Within rev-vdW-DF2, Ag in place of one Ni atom 3.4 Å below the ferromagnetic Ni(100) surface is found to have a height of Ag above the clean surface's top atoms of -3.39 Å, a displacement of Ag from the lattice site of 0.06 Å, a distance from Ag to the nearest Ni of 2.52 Å, a Bader charge of Ag of -0.16 e, a change in the slab's magnetic moment of -0.8 μB and a largest displacement of a host atom of 0.14 Å.